Simulation summary

Compound & Space group & Method & Formation energy per atom [eV per atom] \\
\hline
CdBe4S4Se & R3m & PET-MAD-S 1.6 (machine-learned potential) & -1.0 \\